Calculated properties

r2SCAN+D3(BJ) run on AuGaTe2 (Ibam, no. 72), freestanding sheet, layer count 2 finished: E_vac − E_VBM = 5.30 eV